DFT results

Compound, Space group, Case, Method, Remark, Highest phonon wavenumber at q = 0 (without LO–TO splitting) [cm-1]
ScAlO3, #12, "(001) biaxial strain, ε = +0.8%", DFT-PBEsol, without LO-TO splitting, 769
Sb2SSeTe, -, "sheet, +1.5% biaxial strain in its plane", PBE+D3(BJ), without LO-TO splitting, 236